Crystal; Case; Functional; Remark; Result
H-passivated Si(100)-2×1 surface made up of H–Si–Si–H dimers; "band of the bend of CH bonded to two C and Hf (mixed with the C-C stretch of CH bonded to two C and Hf; the 4th highest in wavenumber of 6 such; 2 modes per cell) at the reacting site after the step Si-H* + HfCp(NMe2)3 → Si-Hf(C5H5)(NMe2)2* + HNMe2, cell area 1.2 nm²"; r2SCAN+rVV10; the product may have lower forms; "ω_harm (intensity-weighted mean) 1032 cm^-1; harmonic wavenumber after deuteration (H → D) 783 cm^-1"
amorphous SiO2 with a surface OH density of 4.1 nm⁻²; "band of the wag of CH2 bonded to C and Si (mixed with the rock of CH3 bonded to C; one mode per cell) at the reacting site after the step O-H* + Si(nPr)(OMe)3 → O-Si(nPr)(OMe)2* + MeOH, cell area 1.5 nm²"; rev-vdW-DF2; "such values missed their lab check in r2SCAN+rVV10; one small patch, and a learned potential made the glass; the product may have lower forms"; harmonic vibrational frequency 1197 cm^-1